[HSE06-D3(BJ)//r2SCAN+rVV10 with a ωB97M-V cluster correction] hydrogen-passivated Si(100)-2×1 surface with one hydrogen atom on each dimer atom, etch step (*Si)2(*SiH)SiF + HF(g) → (*Si)(*SiH)SiF2 + *SiH (HF breaking the Si-Si back bond; biaxially strained by +2%), 1.23 nm² cell (remark: not checked against measurements): adsorption energy of the pre-reaction complex (negative if exothermic) = -0.35 eV, ΔE (separated reactants → product) = -0.96 eV
[r2SCAN+rVV10] SiO2(101) surface (α-cristobalite) bearing 4.9 OH/nm² as single silanols, reaction O-SiMe2(NMe2)* + H → O-SiMe(NMe2)* + CH4 (ligand's removal by a hydrogen atom; following O-H* + SiMe2(NMe2)2 → O-SiMe2(NMe2)* + HNMe2; the grafted Si is bonded to one O of the surface), 1.63 nm² cell (remark: not checked against measurements): precursor-state adsorption energy before reaction (negative = bound) = -0.05 eV, E_rxn (separated products vs. separated reactants) = -0.65 eV, ΔE_rxn from the separated reactants to the adsorbed products, prior to desorption = -0.84 eV, energy of desorption of the gaseous product = 0.18 eV
[rev-vdW-DF2//r2SCAN+rVV10] (0001) surface of β-Si3N4 covered by 6.0 NH2 and 6.0 NH per nm², reaction N-H* + SiH3(NSi2H6) → N-SiH3* + disilazane (first ligand exchange), 1.50 nm² cell (remark: not checked against measurements): precursor-state adsorption energy before reaction (negative = bound) = -0.40 eV, E_rxn (separated products vs. separated reactants) = -0.16 eV, ΔE_rxn from the separated reactants to the adsorbed products, prior to desorption = -0.47 eV, energy of desorption of the gaseous product = 0.31 eV
[RPBE//r2SCAN+rVV10] (100) surface of HfF4, ligand transfer F* + B(CH3)3 → CH3* + BF(CH3)2, which hands CH3 to a top Hf atom (originally bonded to 6 F), 1.52 nm² cell (remark: not checked against measurements): adsorption energy of the unreacted molecule (negative = exothermic) = 0.56 eV, reaction energy at infinite separation of both reactants and products = 0.81 eV, ΔE_rxn (separated reactants → adsorbed products, before desorption) = 1.13 eV, ΔE_des of the gaseous product = -0.32 eV